Computed values

Task: estimate the r²SCAN result for tetragonal La₄Pt₂Au (I4₁/amd).
Answer: closest La–Pt contact distance 2.87 Å and closest La–Au contact distance 3.05 Å

Q: What does r2SCAN+rVV10 give for CrSeBr (P3m1)?
A: The opposite-spin valence band edge below the VBM is 0.41 eV and the spin splitting between the conduction band edges is 0.73 eV.

Task: estimate the r²SCAN result for Sr2PdPtSn4 (Amm2).
Answer: 11 component of the elastic stiffness tensor in Voigt notation 93.9 GPa, 12 component of the elastic stiffness tensor in Voigt notation 67.5 GPa, 13 component of the elastic stiffness tensor in Voigt notation 31.1 GPa, 22 component of the elastic stiffness tensor in Voigt notation 119 GPa, 23 component of the elastic stiffness tensor in Voigt notation 40.2 GPa and 33 component of the elastic stiffness tensor in Voigt notation 67.9 GPa

Q: What does r2SCAN+rVV10 give for rhombohedral SnBi₂Sb (R3̄m)?
A: The closest Sn–Bi contact distance is 3.14 Å and the closest Bi–Sb contact distance is 3.16 Å.